Computed values

crystal; system; method; remark; electron capture cross-section σn at 300 K via direct multiphonon emission, defect charge q = -1 before capture [cm²]; electron capture cross-section σn at 150 K via direct multiphonon emission, defect charge q = -1 before capture [cm²]; electron capture cross-section σn at 450 K via direct multiphonon emission, defect charge q = -1 before capture [cm²]; direct multiphonon rate coefficient for electron capture at T = 300 K into the defect with initial charge q = -1 [cm³/s]; activation energy of the electron capture cross-section near 300 K, charge state -1 [eV]
wurtzite gallium(III) nitride; Ga vacancy paired with B on the Ga site (VGa–BGa), spin-polarized, total moment 2 μB at charge state -1 and 1 μB at charge state -2; HSE06 + one-dimensional multiphonon theory; "from an extrapolated curve; such values missed their lab check badly, and real capture can be far faster"; 3.5e-21; 5.1e-22; 1.4e-20; 9.2e-14; 0.08